First-principles data

Task: estimate the r2SCAN with semicore states result for an O atom (bonded to 4 In at 2.15 to 2.34 Å) in amorphous In-Zn oxide (In:Zn = 5:1) (defect-free, quenched sample 4) (remark: such values missed their lab check; a learned potential made the glass).
Answer: ¹⁷O NMR quadrupolar coupling parameter C_Q 1.90 MHz

Task: estimate the RPBE at r2SCAN's lattice result for a defect pair of a Sc atom occupying an Al lattice site and the N self-interstitial in w-AlN (charge 0, Cs symmetry, local vibrational mode: the only one, mainly a stretch of N-N).
Answer: harmonic vibrational frequency 1267 cm-1

Q: What does LAK on r2SCAN geometries give for a Zn atom (bonded to 5 O at 1.96 to 2.33 Å) in amorphous mixed oxide of indium, gallium and zinc in the atomic proportions 1:3:6 (pristine, quenched model 5) (remark: such values missed their lab check; a learned potential made the glass)?
A: The C_Q(⁶⁷Zn) is 12.0 MHz.

Task: estimate the r2SCAN+rVV10 result for the etch step (*Ge)(*GeH)2GeH + Br(g) → (*Ge)(*GeH)2Ge• + HBr(g) (Br• taking H) on Ge(110) with a monolayer of H (one on each outermost Ge atom) (in-plane cell area of 1.36 nm²) (remark: not checked against measurements; other bonds change too; without the halogen atom's spin-orbit coupling).
Answer: E_rxn (non-interacting products minus non-interacting reactants) -0.85 eV and relative energy of the adsorbed product state (separated reactants = 0) -1.14 eV

Q: What does r2SCAN on HSE06 geometries give for a defect pair of a Mg atom occupying a B lattice site and a N-on-B antisite in h-BN (at the measured lattice, charge +2, spin 1/2, about C1 symmetry, nucleus: N with 3 B at 1.44 to 1.46 Å, 2.41 Å from the atom with the most spin)?
A: The quadrupolar coupling constant CQ for nitrogen-14 is 0.30 MHz and the Voronoi spin population of the atom is 0.050 electrons.

Task: estimate the r2SCAN+rVV10 result for tetragonal (P4mm) PbTiO₃(001) sandwiched between NbO₂-terminated SrNbO₃(001) electrodes under short-circuit conditions (17 cation planes thick, ending in PbO, cubic perovskite SrNbO3 strained to fit the film, started as one domain, polarity named as it started) (remark: not checked against measurements; the film split into two opposed domains, so its polarization and field are only means; the relaxation didn't fully converge; sensitive to the k-mesh; sensitive to spin; carriers spilled into the film in r2SCAN+rVV10, so barriers and fields reflect a pinned band edge, not the interface; rough, as the potential in the film isn't linear).
Answer: Ez in the film (+z along the out-of-plane polarization) -0.6 MV/cm

Q: What does LAK on r2SCAN geometries give for an O atom (bonded to 3 In and 1 Ga; 3.07 Å from the defect) at an O vacancy holding one H (charge -1; as H on metal; the missing O was bonded to 2 In and 2 Ga; nearest metals Ga at 1.9 Å, In at 2.1 Å, In at 2.2 Å, Ga at 2.3 Å and Ga at 3.6 Å) in amorphous In-Ga oxide (In:Ga = 1:1) (remark: such values missed their lab check; a learned potential made the glass; metals trap two of the electrons, and in HSE06 such forms are almost never as stable as charge +1; the sign means little, as η is near 1)?
A: The ¹⁷O NMR quadrupolar coupling parameter C_Q is 1.84 MHz.

Q: What does optB88-vdW//rev-vdW-DF2 give for the transfer of one hydrogen atom from CH₃OH* to the surface, leaving CH₃O*, on Ru(10-15) initially covered with 1.8 Cp rings/nm² (A = 1.69 nm²) (remark: the same calculation in rev-vdW-DF2 missed its lab check on clean surfaces' barriers; any barrier to entering the layer is left out)?
A: The ETS − E(gas-phase reactant) is -0.27 eV.

Q: What does rev-vdW-DF2 give for an ordered monolayer of the thiol C6H5F9S (R-SH → RS* + ½ H2, R = 1H,1H,2H,2H-perfluorohexyl) on bare Cu(100) (2.63 molecules per nm², 1 per cell) (remark: not checked against measurements; without the metal adatoms that real thiolates bind)?
A: The ΔE_rxn per molecule (vs uncoated surface + gas, negative if favourable) is -1.89 eV and the area-normalised energy of reaction between the uncoated substrate and the vapour (negative when exothermic) is -5.0 eV/nm².

Q: What does r2SCAN+rVV10 give for Ce-doped wurtzite ZnO with Ce on 2.08% of cation sites and charge-compensating vacancies on 2.08% of cation sites (zero stress, one Zn₄₆CeO₄₈ special quasirandom structure (SQS))?
A: The volume per cation site is 23.43 Å3, the axial ratio c/a is 1.622 and the mean wurtzite u value is 0.3761.

Task: estimate the rev-vdW-DF2//r2SCAN+rVV10 result for the reaction O-H* + Hf(NEtMe)4 → O-Hf(NEtMe)3* + HNEtMe (first ligand exchange) on Cl-treated α-Al₂O₃(0001) with 5.1 terminal Cl and 5.1 μ-OH per nm² (surface supercell of 1.37 nm²) (remark: not checked against measurements).
Answer: adsorption energy prior to reaction, negative for binding -0.51 eV and reaction energy at the most stable site found, from separated reactants to separated products -0.84 eV

Q: What does DFT-PBEsol give for magnesium substituted for silicon at the (112)[1-10] symmetrical tilt grain boundary in C11b-structured WSi₂ (areal solute density 1/0.82 nm⁻²) (remark: not checked against measurements; the solute relaxes over 1 Å off that site)?
A: The E_seg,min (from a substitutional site in bulk WSi₂, negative if bound) is -0.63 eV.

Q: What does PBEsol on HSE06 geometries give for C on Si's site next to Hf on Si's site in β-Si3N4 [P63/m] (charge +1, spin 1/2, about C1 symmetry, nucleus: N with 2 Si at 1.73 Å, with the most spin)?
A: The a_iso(¹⁴N) is 17.1 MHz, the ¹⁴N dipolar HFCC A_dip (A∥ = A_iso + 2A_dip) is 30.0 MHz, the quadrupolar coupling constant CQ for nitrogen-14 is 3.97 MHz and the Voronoi spin population of the atom is 0.630 electrons.

Q: What does binary-encounter-Bethe (BEB) theory on G0W0 levels//ωB97X-D3(BJ) give for gaseous P(OMe) (name: methoxophosphorus) (remark: this method missed its lab check)?
A: The maximum total electron ionization cross section σ_max is 8.32 Å².

Q: What does r2SCAN+rVV10 give for interstitial O in Al2SbAs [P-4m2] (an ordered alloy) (remark: the spin is unsure; a lower state may be missing)?
A: The number of unpaired electrons in the +1 charge state is 1, the number of unpaired electrons in the 0 charge state is 0.0, the number of unpaired electrons in the -1 charge state is 1, the number of unpaired electrons in the -2 charge state is 0.0, the local magnetic moment on the O atom in charge state +1, within its PAW sphere is 0.01 μB and the local magnetic moment on the O atom in charge state -1, within its PAW sphere is 0.01 μB.

Q: What does RPBE ΔSCF on r2SCAN+rVV10 geometries give for a surface Ta atom (bonded to 5 N, and to S of the adsorbate; 0.5 Å below the adsorbate-free surface's top heavy atom) beside reacted SOCl2 (split into OS (on Ta) and 2 × Cl (on Ta)) on clean cubic TaN(100) in a distorted geometry (adsorption density 0.65 nm⁻²) (remark: its lab check passed, but had no case like this; the thin slab distorts; the surface is metastable, as it has a lower form; the slab is probably too thin, so it may be 0.4 eV off; other products may be lower)?
A: The Ta 4f7/2 chemical shift referenced to the substrate's own Ta 4f7/2 line is -0.35 eV.

Q: What does HISS give for a Si dangling bond (backed by three Si) near the interface of HfO2 on Si(001) (0.7 Å into the Si from interface 2, the lower (001) face of Si against HfO2, total charge 0, reaction: Si• + H2O → Si-OH + H) (remark: one path at one site in one model; the bonds that change differ from those named; the released atom ends up bonded, not free; only one step of a longer route, starting from an intermediate; not checked against measurements)?
A: The barrier height for the reverse reaction is 1.89 eV.

Q: What does harmonic transition-state theory on r2SCAN+rVV10//rev-vdW-DF2 give for the reaction Zr(C2H5)I3* → Zr(C2H4)I3* + H* on Al-terminated D023-ZrAl3(110) (remark: the same calculation in rev-vdW-DF2 missed its lab check on barriers; the barrier may be too low, as DFT didn't follow the whole path)?
A: The decadic logarithm of the forward rate coefficient in s⁻¹ at 200 °C is 6.8, the decadic logarithm of the forward rate coefficient in s⁻¹ at 300 °C is 7.9, the decadic logarithm of the forward rate coefficient in s⁻¹ at 400 °C is 8.7 and the log10 of the backward rate constant in site⁻¹ s⁻¹ at 300 °C and unit coverages is 6.9.

Q: What does rev-vdW-DF2//r2SCAN+rVV10 give for GaEt3 adsorbed on fluorinated bixbyite In2O3(111), with 3.4 bridging F per nm² (molecular adsorbate, areal density 0.56 nm⁻²) (remark: not checked against measurements; at best metastable, as a reacted form is lower in r2SCAN+rVV10)?
A: The E_slab+ads − E_slab − E_ads,free is -1.02 eV.

Q: What does optB88-vdW//rev-vdW-DF2 give for the reaction Rh(CH2CHCHCH)(Cp)* → Rh(Cp)* + CH2CHCHCH* on Rh(100) (remark: this method puts whole depositions too far uphill; an adsorbate's ring lies on the surface, and has nearly left its metal)?
A: The surface reaction energy ΔE, each adsorbate in its own cell is -0.22 eV.

Task: estimate the RPBE result for O diffusion along the coincidence interface of Ru(0001) with β-Si3N4(0001) (25:3 heterointerface supercell, azimuthal angle 30°, misfit strain of 2.6% and 2.6% accommodated in Si₃N₄) (remark: the same calculation in r2SCAN missed its lab check; an idealized interface).
Answer: energy penalty for substitutional occupancy by O relative to its most stable state there 0.26 eV and interstitial O energy relative to the most stable O site there 0.00 eV

Task: estimate the G0W0@ωB97X-D3(BJ)//ωB97X-D3(BJ) result for gaseous Zr(NHtBu)(OMe)3 (name: (tert-butylamido)trimethoxozirconium) (remark: not checked against measurements).
Answer: vertical ionization energy from occupied level 7 (counted from the HOMO, degenerate levels as one) 13.0 eV, vertical ionization energy from occupied level 8 (counted from the HOMO, degenerate levels as one) 13.0 eV, vertical ionization energy from occupied level 9 (counted from the HOMO, degenerate levels as one) 13.9 eV, vertical ionization energy from occupied level 10 (counted from the HOMO, degenerate levels as one) 15.0 eV, vertical ionization energy from occupied level 11 (counted from the HOMO, degenerate levels as one) 15.1 eV and vertical ionization energy from occupied level 12 (counted from the HOMO, degenerate levels as one) 15.1 eV

Task: estimate the r2SCAN on HSE06 geometries result for a defect pair of a Hf atom occupying a Si lattice site and a Sn atom occupying a Si lattice site in quartz (SiO₂) [#154] (charge -1, spin 1/2, about C1 symmetry, nucleus: O with 1 Hf at 1.87 Å and 1 Sn at 1.99 Å, 1.99 Å from the atom with the most spin) (remark: a lower, rearranged state exists).
Answer: ¹⁷O quadrupolar coupling constant CQ -2.76 MHz and Voronoi spin population of the atom 0.011 electrons

Task: estimate the optB88-vdW//rev-vdW-DF2 result for MoOCl(ads) → MoO(ads) + Cl(ads) on Mo₃Si(110) (Si termination, O precoverage 11.8 nm⁻²) (A = 1.35 nm²) (remark: the same calculation in rev-vdW-DF2 missed its lab check on clean surfaces' barriers; the layer has a lower arrangement that the search missed; the barrier may be too high, as the path starts above the reactants' lowest state; the surface itself rearranges; the layer rearranges into a higher form than its reference, and a lower one may exist).
Answer: transition-state destabilisation relative to the clean surface, both energies referenced to the gas (positive = less stable) 1.04 eV